Computed values

1. Ni2WTiSi2 (space group P21/m), (010) facet, t_film = 7.2 Å: r2SCAN average nearest-neighbor distance 2.338 angstrom, slab thickness between the outermost nuclei 5.801 angstrom, minimum nearest-neighbour distance 2.198 angstrom
2. AuNb (space group P4/mmm), (110) facet, t_film = 10.0 Å: r2SCAN average nearest-neighbor distance 2.818 angstrom, slab thickness between the outermost nuclei 8.043 angstrom, minimum nearest-neighbour distance 2.757 angstrom
3. Ca2PtAu (space group Amm2), (010) surface, 3.9 Å film: r2SCAN average nearest-neighbor distance 2.786 angstrom, slab thickness between the outermost nuclei 2.772 angstrom, minimum nearest-neighbour distance 2.765 angstrom
4. GaCd2CuS4 (space group Cm), (010) facet, t_film = 5.8 Å: r2SCAN average nearest-neighbor distance 2.298 angstrom, slab thickness between the outermost nuclei 4.630 angstrom, minimum nearest-neighbour distance 2.194 angstrom
5. Ag2SrTe2 (space group C2/c), (001) facet, t_film = 13.5 Å: HSE06 average nearest-neighbor distance 2.903 angstrom, slab thickness between the outermost nuclei 11.19 angstrom, minimum nearest-neighbour distance 2.718 angstrom
6. MgCd4O5 (space group I4/mmm), (110) surface, 6.9 Å film: HSE06 average nearest-neighbor distance 2.224 angstrom, slab thickness between the outermost nuclei 4.726 angstrom, minimum nearest-neighbour distance 2.037 angstrom
7. Sn4CdTe5 (space group I4), (110) facet, t_film = 13.9 Å: r2SCAN average nearest-neighbor distance 2.963 angstrom, slab thickness between the outermost nuclei 12.17 angstrom, minimum nearest-neighbour distance 2.887 angstrom
8. Ta2CSb2 (space group R-3m), nanosheet, 1 monolayer: r2SCAN+D3(BJ) average nearest-neighbor distance 2.500 angstrom, distance between the outermost atomic planes 6.910 angstrom, lattice parameter along the a axis 3.229 angstrom
9. InPt2Sr2 (space group C2/c), (100) facet, t_film = 9.9 Å: r2SCAN average nearest-neighbor distance 2.838 angstrom, slab thickness between the outermost nuclei 8.405 angstrom, minimum nearest-neighbour distance 2.657 angstrom
10. RhSn4 (space group I41/acd), (110) surface, 6.6 Å film: r2SCAN average nearest-neighbor distance 2.699 angstrom, slab thickness between the outermost nuclei 5.303 angstrom, minimum nearest-neighbour distance 2.608 angstrom
11. MnBa2B2O6 (space group C2/m), (100) facet, t_film = 12.5 Å: HSE06 (remark: not the ground state) average nearest-neighbor distance 1.697 angstrom, slab thickness between the outermost nuclei 12.19 angstrom, minimum nearest-neighbour distance 1.344 angstrom
12. aragonite calcium carbonate (space group Pnma), (001) facet, t_film = 4.0 Å: HSE06 average nearest-neighbor distance 1.482 angstrom, slab thickness between the outermost nuclei 3.686 angstrom, minimum nearest-neighbour distance 1.273 angstrom
13. ordered Ta0.2Nb0.8 (space group I4/m), (001) facet, t_film = 9.8 Å: r2SCAN average nearest-neighbor distance 2.767 angstrom, slab thickness between the outermost nuclei 7.920 angstrom, minimum nearest-neighbour distance 2.725 angstrom
14. lead dioxide, slab model of the (010) surface, approx. thickness 15 Å, S instead of the outermost O: PBEsol average nearest-neighbor distance 2.182 angstrom, distance between the outermost atomic planes 15.00 angstrom, distance from a substituted site to the nearest host atom in the film 2.458 angstrom
15. LaCuO3 (space group Pbcm), (110) surface, 7.6 Å film: HSE06 average nearest-neighbor distance 1.923 angstrom, slab thickness between the outermost nuclei 6.671 angstrom, minimum nearest-neighbour distance 1.774 angstrom
16. Ca2Rh (space group Fm-3m), (111) surface, 15.7 Å film: r2SCAN average nearest-neighbor distance 2.972 angstrom, slab thickness between the outermost nuclei 14.05 angstrom, minimum nearest-neighbour distance 2.955 angstrom